Calculated properties

We ran PBE on LuTaO4 in P2_1 and found that its shear modulus (VRH average) is 85.28 GPa, its Hill-averaged Young's modulus is 219.4 GPa, its Poisson's ratio (Hill) is 0.286, its polycrystalline longitudinal sound velocity is 5.412 km/s and its vt (polycrystal) is 2.960 km/s.